Within r²SCAN, EuCu (Pnma) is found to have a V<sub>zz</sub> at the Eu nucleus of 7.18 ×10²¹ V/m², an EFG asymmetry (Eu) of 0.96, an abs(C<sub>Q</sub>) for Eu of 157 MHz, a highest nuclear quadrupole resonance frequency of europium of 41.7 MHz, a V<sub>zz</sub> at the Cu nucleus of -3.60 ×10²¹ V/m² and an EFG asymmetry (Cu) of 0.97.
GePd<sub>7</sub> (Fm-3m, no. 225) was studied in r²SCAN, where its V<sub>zz</sub> at the Ge nucleus equals 0.00 ×10²¹ V/m².
Within r²SCAN, Au<sub>8</sub>CrGa<sub>2</sub> (C2/m, no. 12) is found to have a V<sub>zz</sub> at the Cr nucleus of 0.45 ×10²¹ V/m², an EFG asymmetry (Cr) of 0.43, an abs(C<sub>Q</sub>) for Cr of 1.62 MHz, a highest nuclear quadrupole resonance frequency of chromium of 0.833 MHz, a V<sub>zz</sub> at the Ga nucleus of -4.36 ×10²¹ V/m² and an EFG asymmetry (Ga) of 0.84.
Within r²SCAN, Hf<sub>6</sub>NRu (P-1, no. 2) is found to have a V<sub>zz</sub> at the Ru nucleus of 13.6 ×10²¹ V/m², an EFG asymmetry (Ru) of 0.11, an abs(C<sub>Q</sub>) for Ru of 151 MHz, a highest nuclear quadrupole resonance frequency of ruthenium of 45.1 MHz, a V<sub>zz</sub> at the N nucleus of -1.66 ×10²¹ V/m² and an EFG asymmetry (N) of 0.80.
AgCa<sub>3</sub>Cu<sub>3</sub> (C2/m, no. 12) was studied in r²SCAN, where its V<sub>zz</sub> at the Ag nucleus equals -2.88 ×10²¹ V/m² and its EFG asymmetry (Ag) equals 0.99.
Within r²SCAN+rVV10, NaNpS<sub>4</sub>U (Imma, no. 74) is found to have a V<sub>zz</sub> at the Na nucleus of -0.061 ×10²¹ V/m², an EFG asymmetry (Na) of 0.30, an abs(C<sub>Q</sub>) for Na of 0.153 MHz and a highest nuclear quadrupole resonance frequency of sodium of 0.078 MHz.
F<sub>4</sub>GdRb (P4/mmm, no. 123) was studied in r²SCAN, where its V<sub>zz</sub> at the Rb nucleus equals -10.3 ×10²¹ V/m², its EFG asymmetry (Rb) equals 0.00, its abs(C<sub>Q</sub>) for Rb equals 33.2 MHz, its highest nuclear quadrupole resonance frequency of rubidium equals 16.6 MHz, its V<sub>zz</sub> at the Gd nucleus equals 7.40 ×10²¹ V/m² and its EFG asymmetry (Gd) equals 0.00.
La<sub>3</sub>N<sub>5</sub>Nb<sub>2</sub>Se<sub>2</sub> (I4/mmm, no. 139) was studied in r²SCAN, where its V<sub>zz</sub> at the Nb nucleus equals 14.5 ×10²¹ V/m², its EFG asymmetry (Nb) equals 0.00, its abs(C<sub>Q</sub>) for Nb equals 112 MHz, its highest nuclear quadrupole resonance frequency of niobium equals 18.7 MHz, its V<sub>zz</sub> at the Se nucleus equals 6.39 ×10²¹ V/m² and its EFG asymmetry (Se) equals 0.00.